DFT results

[r2SCAN with HSE06 band edges] GdFeO3-type RhBiO3, O vacancy, on the 8d position, fractional coordinates 0.19, 0.54, 0.67: acceptor ionization energy (0/-) = 1.03 eV, (0/-) charge transition level below the CBM = 0.68 eV, (-/2-) charge transition level above the VBM = 1.54 eV, (-/2-) charge transition level below the CBM = 0.17 eV
[HSE] Ga2CuAgSe4 (I-4), Cu-on-Ga antisite defect, 2d site at (0, 0.5, 0.75): (-/2-) charge transition level above the VBM = 0.89 eV, (-/2-) charge transition level below the CBM = 0.42 eV